First-principles data

hexagonal Ir2Ta9S6 (P-62m), 193Ir Mössbauer resonance by r²SCAN => iridium isomer shift referenced to metallic iridium 2.39 mm/s
monoclinic Ba2ErNpS6 (P21/c) by r2SCAN+rVV10 => Np spin moment magnitude (with SOC, without 4f moments) 2.17 μB
tetragonal LaY3Mg4 (P4/mmm) by r²SCAN => cell volume per atom 28.6 Å3/atom
rhombohedral NiRh4Ga3 (R-3m) by r²SCAN => n(Ga 4p) per atom summed over filled states 2.1, centre of gravity of the occupied Ga 4p states with respect to the Fermi energy -4.36 eV
orthorhombic TiNb6Au (Amm2) by r²SCAN => enthalpy of formation -0.10 eV/atom
Na2GdF6 (P321) by r²SCAN => energy above the hull (EAH) 73 meV atom⁻¹, E_coh 4.50 eV/atom, crystal density 4.67 g/cm^3
Ca2SiO3(OH)2 (Pbca) by r2SCAN shifted to the HSE06 gap => refractive index along the a axis at 589 nm 1.65, refractive index at 589 nm for light polarized along b 1.64, refractive index along the c axis at 589 nm 1.63 [measured: refractive index = 1.633 (α-dicalcium silicate hydrate, orthorhombic, at 589 nm, greatest principal value), refractive index = 1.614 (α-dicalcium silicate hydrate, orthorhombic, at 589 nm, least principal value)]
FePd3Au2 (Cmmm) by r²SCAN => average Bader volume per Fe atom 10.6 Å3, average Bader volume per Pd atom 15.7 Å3, average Bader volume per Au atom 17.6 Å3